Simulation summary

β-Ga2O3 [C2/m], Cl on O's site next to Li on Ga's site, charge 0, spin 1/2, on the Ga site with 4 O at a mean 1.84 Å and the O site with 3 Ga at a mean 1.91 Å, about C1 symmetry, nucleus: Cl with 1 Li at 2.27 Å and 2 Ga at 2.33 to 2.35 Å, part of the defect, 3.01 Å from the atom with the most spin | DD-PBE0 on HSE06 geometries | ³⁵Cl nuclear quadrupole coupling constant e²qQ/h 16.8 MHz | spin-up minus spin-down electron count in the atom's Voronoi cell 0.011 electrons
α-Al₂O₃ [R-3c], nearest-neighbor N_O–Cl_O pair, charge +1, spin 1/2, about C1 symmetry, nucleus: Cl with 4 Al at 2.15 to 2.32 Å, part of the defect, 2.61 Å from the atom with the most spin | r2SCAN on HSE06 geometries | ³⁵Cl nuclear quadrupole coupling constant e²qQ/h 13.5 MHz | spin-up minus spin-down electron count in the atom's Voronoi cell 0.056 electrons
4H-SiC [P6₃mc], nearest-neighbor Ti_Si–Cl_C pair, 4H polytype, charge +1, spin 1, on the quasi-cubic site of C and the quasi-cubic site of Si, about Cs symmetry, nucleus: Cl with 3 Si at 2.24 to 2.57 Å and 1 Ti at 2.41 Å, part of the defect, 2.41 Å from the atom with the most spin | PBEsol on HSE06 geometries (remark: the ground state is unsure) | ³⁵Cl nuclear quadrupole coupling constant e²qQ/h 14.2 MHz | spin-up minus spin-down electron count in the atom's Voronoi cell 0.062 electrons
monoclinic ZrO₂, nearest-neighbor Nb_Zr–Cl_O pair, charge -1, spin 1/2, on the O site with 3 Zr at a mean 2.09 Å, about C1 symmetry, nucleus: Cl with 1 Nb at 2.39 Å, 2 Zr at 2.45 to 2.61 Å and 3 O at 2.64 to 2.72 Å, part of the defect, 2.39 Å from the atom with the most spin | DD-PBE0 on HSE06 geometries | ³⁵Cl nuclear quadrupole coupling constant e²qQ/h 11.4 MHz | spin-up minus spin-down electron count in the atom's Voronoi cell 0.027 electrons